Simulation summary

crystal	space group	system	theory	remark	result
In2Ga4As5Sb	#5	point defect Ge(As) (site 1 of 3), on 1 of 10 sublattice sites	HSE06 hybrid DFT	doubtful: it includes the strain energy of another functional's geometry	substitution energy 1.55 eV
SnGe5Si8	#44	point defect As(Ge) (site 3 of 5), on 1 of 10 sublattice sites	r2SCAN meta-GGA	-	lattice constant a 3.952 Å; lattice constant b 3.959 Å; lattice constant c 39.19 Å; mean distance from the doped site to its 4 nearest neighbours 2.471 Å; change in volume per atom -0.061 %
Ti5Al2C3 MAX phase	-	point defect Cr(Al), on 1 of 8 sublattice sites	GGA-PBEsol	-	density of states within about 0.4 eV of the Fermi level 0.437 states/eV per atom; spin polarisation near the Fermi level 3.94 %; net spin moment of the cell 3.744 μB; largest spin moment on one atom 3.226 μB
WCo2Pt(100) surface	#119	film 9.1 angstroms in thickness	HSE06 hybrid DFT	-	calculated band gap 0.00 eV
Al5P4Sb(100) surface	#82	film 8.8 angstroms in thickness	r2SCAN meta-GGA	-	surface energy 1.65 J/m2
NbAu2Zn3	P4/mmm	(101) surface, 11.1 Å film	GGA-PBEsol	-	surface energy 1.44 J/m2
V3S4	P63/m	Ti substituting for V, 1 in 12	r2SCAN meta-GGA	-	lattice constant a 9.130 Å; lattice constant c 3.258 Å; mean distance from the doped site to its 8 nearest neighbours 2.558 Å; change in volume per atom 1.369 %
4Hb-tantalum diselenide	#194	point defect Ti(Ta) (site 2 of 2), on 1 of 12 sublattice sites	rVV10	-	mean distance from the doped site to its 6 nearest neighbours 2.623 Å
ScRhNi2B	P4/mmm	neutral Rh vacancy, 30-atom cell	HSE12	-	density of states within about 0.4 eV of the Fermi level 0.287 states/eV per atom
MoPt3Ni3	#176	-	vdW-DF2	doubtful: it includes the strain energy of another functional's geometry	energy of formation 0.01 eV/atom
CdZnSSe	Pmn21	-	GGA-PBEsol	-	volume 23.4 Å³/atom
H-phase Ti2AlC	-	-	r2SCAN+SOC	-	density of states within about 0.4 eV of the Fermi level 0.365 states/eV per atom
Sc4Ru3Si	#123	-	GGA-PBEsol	-	lowest optical phonon at the zone centre (negative if imaginary) 80.10 cm⁻¹
FrLiMgTe2	#119	-	r2SCAN+D3(BJ)-ATM	-	volume 34.1 Å³/atom
InGaSSe	-	Pb substituting for Ga in a sheet, 1 in 9	HSE06 hybrid DFT	-	calculated widest gap near the Fermi level 0.654 eV; calculated gap between filled and empty levels 0.604 eV; net spin moment of the cell 1 μB; largest spin moment on one atom 0.130 μB
Be2Zn2TeSe3	Pm	-	HSE06 hybrid DFT	-	calculated band gap 2.45 eV